Computed values

| compound | space group | case | functional | remark | result |
|---|---|---|---|---|---|
| gas-phase dissociation Zr(allyl)Cl3⁻ → Zr(allyl)Cl2 + Cl⁻ | - | - | ωB97M-V//ωB97X-D3(BJ) | not checked against measurements | dissociation energy at 0 K 2.50 eV |
| magnesium oxide (MgO) | Fm-3m | Pb substitutional on Mg, most favourable atomic arrangement for each defect charge | DFT-HSE06 | not checked against measurements | (+/0) thermodynamic transition level above the valence band edge 3.10 eV; pressure coefficient of the (+1/0) charge transition level with respect to the valence band edge 29 meV/GPa; rate of change with pressure of EC − ET for the (+1/0) level 35 meV/GPa |
| amorphous mixed oxide of indium, gallium and zinc in the atomic proportions 4:2:3 | - | O atom (bonded to 4 In; 3.96 Å from the defect) at interstitial H (charge -1; as a hydroxyl; nearest metals Zn at 2.4 Å, Zn at 2.4 Å, Ga at 2.5 Å, Zn at 2.6 Å and Ga at 2.8 Å) | DFT-r2SCAN | not checked against measurements; a learned potential made the glass; it may ionize in a larger cell; metals trap two of the electrons, and in HSE06 such forms are almost never as stable as charge +1; without the cell's charged background, about 0.2 eV higher per unit of positive charge; with the core hole its sign may differ | initial-state contribution to the O 1s binding energy shift from the average over O atoms in the defect-free film 0.18 eV; initial-state oxygen 1s core-electron binding energy minus that of the same atom without the defect -0.18 eV |
| 2H-WS2 (P63/mmc) with Ta on 2% of the W sites (3.7×10²⁰ cm⁻³) | - | bulk layered crystal, periodic array of neutral dopants, at the undoped r2SCAN+rVV10 lattice, no spin-orbit coupling | r²SCAN on r²SCAN+rVV10 geometries | the same calculation in HSE06 missed its lab check | conductivity effective mass along c for the undoped host with rigid bands at the same hole concentration 0.788 m0; optical mass m*_opt normal to c (undoped host, rigid bands, same hole concentration) 0.679 m0 |